Computed values

intermetallic RuRh3Ga4 (No. 123) | DFT (PBEsol) | V/N 13.4 Å^3/atom
intermetallic AuCu3 (No. 194), lattice fixed to that of PdCu3 | mBEEF | electronic DOS in a window of about ±0.2 eV centered on the Fermi energy 0.302 states/eV per atom
CaSn2S3 (I4/mmm) | mTASK (remark: doubtful: the k-mesh, or the interpolation on it, may be too coarse) | strong-absorption edge at α = 10 × 10⁴ cm⁻¹ 1.352 eV
niobium molybdenum sulfide (Nb3MoS8) (No. 160) | GFN1-xTB (tight binding) (remark: doubtful: it relaxed to a cell whose proportions differ from the given one's by over 8%; without LO-TO splitting) | ω_max(Γ) 363 cm⁻¹